Computed values

Crystal, Space group, Theory, Formation enthalpy [eV atom⁻¹], experiment
Cu2BN, No. 160, r²SCAN, -0.45, -
SrTe3, P-421m, r2SCAN+rVV10, -0.94, -
Lu2O3, Amm2, PBE0, -3.56, "Lu2O3 (Ia-3): formation enthalpy = -452.8 kcal/mol, or -3.927 eV/atom (298 K, combustion calorimetry)"
Co3Mn, No. 225, r²SCAN, -0.10, -
MoF3 (molybdenum trifluoride), No. 221, r2SCAN+U, -2.77, -
WAl6O12, No. 1, HSE06, -2.85, -
ordered BaSr0.5Ca0.5InSbO6, No. 1, HSE06, -2.18, -
ordered Hf2.5Zr0.5N2, No. 12, r²SCAN, -1.53, -
Er15Ga2Si14, Imm2, r2SCAN+rVV10, -0.90, -
NiSrC2, No. 76, r²SCAN, -0.20, -
Ti2B2C, No. 194, r²SCAN, -1.05, -
Ag2ZnSnS4, Pm, r2SCAN+rVV10, -0.42, -